Calculated properties

DD-r2SCANH with spin-orbit coupling run on Ca4Sb2O9 (P-3c1) finished: calculated band gap = 6.39 eV
HSE06 run on LiLa2RuO6 (P21/c) finished: calculated lowest direct bandgap = 2.55 eV
r2SCAN run on MgHg2Cd2Te5 (I-4m2, #119) finished: E_form = -0.52 eV per atom
r2SCAN+rVV10 run on Y5SnTe4 (I4/m, #87) finished: elastic shear modulus = 34 GPa, modulus of elasticity = 87 GPa
r2SCAN run on BaAg2Au3 (P6/mmm, #191) finished: bulk modulus K = 78 GPa
PBEsol, with the gap widened to HSE06's run on stannite-type CuZn2GaSe4 finished: optical dielectric constant ε∞ with the gap opened to match HSE06 = 7.1, static dielectric constant with the band gap corrected to the HSE06 value = 10.0
a fit to the RPA's screening (on r2SCAN's bands) run on CdAlSbS (R3m, #160) finished: inverse screening length = 1.17 Å⁻¹
r2SCAN+DMFT at 600 K with a fixed double counting, paramagnetic, with an assumed rate for phonons run on Ho2Co12Si7 (P-6, #174) (remark: with mostly assumed scattering) finished: ρ_DMFT(600 K) = 237 uOhm cm, thermopower at 600 K from DMFT = -10.4 μV/K
r2SCAN+rVV10 run on InTi3Se6 (P-3m1) finished: calculated band gap = 0.00 eV
r2SCAN+D4 run on GaGeTe (R-3m) finished: static dielectric constant ε0 = 11.7
phonons alone in r2SCAN, at 300 K run on SrNiAl4 (Pmma, #51) finished: r2SCAN electron mean free path at 300 K, including any spin-orbit correction = 13.7 nm, ρph(300 K) = 25.40 uOhm cm
Boltzmann equation in r2SCAN, with Ba's mass set to 27 run on BaSr2Y6O12 (P-6, #174), temperature: 300, mass of: Ba, mass: 27.0 finished: r2SCAN Boltzmann-transport lattice thermal conductivity κ_lat at 300 K, averaged over x, y and z, with the mass of one element artificially changed = 3.50 W/(m K), phonon thermal conductivity κph in the highest-κ direction at 300 K, from the Boltzmann equation with r2SCAN and a modified mass for one element = 6.17 W/(m K), minimum over directions of the lattice thermal conductivity κl at 300 K from r2SCAN Boltzmann transport with mass substitution on one element = 2.17 W/(m K), κL,max/κL,min at 300 K (r²SCAN, BTE, mass of one element modified) = 2.85, direction-averaged κL at 300 K without isotope scattering (r2SCAN phonon BTE, modified atomic mass for one element) = 3.51 W/(m K), mean fractional linewidth ⟨Γ/ω⟩ at T = 300 K from the phonon BTE (r2SCAN, one element assigned a different mass) = 3.16 %
phonons alone in r2SCAN, at 300 K run on CaY2Pd3Al3 (Amm2, #38) finished: r2SCAN electron mean free path at 300 K, including any spin-orbit correction = 4.3 nm, ρph(300 K) = 37.74 uOhm cm
HSE06 run on chalcopyrite cadmium silicon arsenide finished: phonon thermal conductivity in the direction of highest conductivity at 300 K from HSE06 Boltzmann transport calculations = 8.74 W/(m K)
an independent-particle absorption spectrum (r2SCAN+D4, shifted to HSE06's gap) run on Sb2Te2S (R-3m, #166) finished: calculated absorption onset relative to the band gap = 0.37 eV, birefringence at a wavelength of 589 nm = 0.001, refractive index at a wavelength of 589 nm = 5.59
strained cells' stresses (r2SCAN+rVV10) run on Zr2N2S (P63/mmc) finished: longitudinal elastic modulus (AMSET input) = 281 GPa
HSE06 run on TlYP2Se6 (P21, #4) finished: calculated band gap = 2.08 eV
r2SCANh run on rock salt barium oxide (Fm-3m, #225) finished: calculated band gap = 3.11 eV; vs experimental value: band gap 4.2 eV (single crystal)
Boltzmann equation in r2SCAN run on ZrCuSiAs-type LaZnAsO (P4/nmm, #129), temperature: 300 finished: average κL (r2SCAN, 300 K) = 6.2 W/(m K), lattice contribution to the thermal conductivity along the least conducting axis at 300 K, calculated by solving the BTE with the r²SCAN functional = 3.18 W/(m K), anisotropy factor κ_lat(max)/κ_lat(min) at T = 300 K from the BTE with the r2SCAN meta-GGA = 2.40, r2SCAN Boltzmann-equation mean phonon linewidth relative to frequency at 300 K = 1.96 %, ratio of coherence conductivity κc to total lattice thermal conductivity κL at 300 K (BTE with the r2SCAN functional) = 2.49 %
r2SCAN+rVV10 run on CrSF (Pmmn, #59), (001) slab finished: ionisation energy = 6.82 eV
anisotropic Eliashberg theory in PBEsol run on Pb2La4I3 (P-3m1, #164) finished: superconducting transition temperature from anisotropic Eliashberg theory = 0.0 K
r2SCAN+rVV10 run on Sn2Te3 (C2/m, #12) finished: volume per atom = 39.8 Å3/atom
r2SCAN+U+rVV10 run on RbMoBr6 (R-3m, #166) (remark: the magnetic order is undecided) finished: net magnetization = 0.12 μB per atom
r2SCAN run on Nd3N2Cl (P63/mmc, #194) finished: energy separation from the first inflection point to the first maximum = 2.7 eV
r2SCAN run on ScCoGa3 (Pnma) finished: current spin polarisation (positive for majority spin) = 0.00 %, minimum plasma frequency over all directions = 2.17 eV, free-carrier plasma frequency along the direction where it is highest = 4.18 eV, resistivity–mean free path product = 20.7 10⁻¹⁶ Ω m², resistivity × electron MFP, best axis = 12.4 10⁻¹⁶ Ω m², worst-axis ρλ product = 35.8 10⁻¹⁶ Ω m²
r2SCAN run on CaY4Si3O13 (P63) finished: lattice thermal conductivity along the most conductive direction at 300 K (BTE, r2SCAN) = 1.77 W/(m K)
r2SCAN run on Ta5Mo4Fe (P4/mmm, #123) (remark: the magnetic order is undecided) finished: maximum magnetic moment on an individual atom = 1.82 μ_B, saturation magnetization = 0.00 T, abs((N_↑ − N_↓)/(N_↑ + N_↓)) at EF = 0.00 %, energy by which FM order is favored over the best competing order = -2 meV per magnetic atom
r2SCAN+rVV10 run on PdTi2Se4 (C2/m, #12) finished: crystallographic density Dx = 6.24 g/cm³, E_hull (compound itself excluded from the hull) = 22 meV per atom, cohesive energy = 4.69 eV per atom, D(EF) = 0.29 per eV per atom
phonons alone in r2SCAN, at 300 K run on ScAgAl2 (P4/mmm, #123) finished: r2SCAN electron mean free path at 300 K = 12.3 nm
Boltzmann equation in r2SCAN, with Mg's mass set to 65.4 run on MgZnO2 (P3m1, #156), temperature: 300, mass of: Mg, mass: 65.4 finished: r2SCAN Boltzmann-transport lattice thermal conductivity κ_lat at 300 K, averaged over x, y and z, with the mass of one element artificially changed = 49.39 W/(m K), phonon thermal conductivity κph in the highest-κ direction at 300 K, from the Boltzmann equation with r2SCAN and a modified mass for one element = 50.77 W/(m K), minimum over directions of the lattice thermal conductivity κl at 300 K from r2SCAN Boltzmann transport with mass substitution on one element = 46.64 W/(m K), κL,max/κL,min at 300 K (r²SCAN, BTE, mass of one element modified) = 1.09, direction-averaged κL at 300 K without isotope scattering (r2SCAN phonon BTE, modified atomic mass for one element) = 55.90 W/(m K), mean fractional linewidth ⟨Γ/ω⟩ at T = 300 K from the phonon BTE (r2SCAN, one element assigned a different mass) = 0.74 %
r2SCAN+rVV10 run on NbRh8 (I4/mmm) finished: bulk modulus K = 283 GPa
r2SCAN run on Mg3Se2S (Cc, #9), (010) slab finished: surface energy per unit area = 0.58 J m⁻²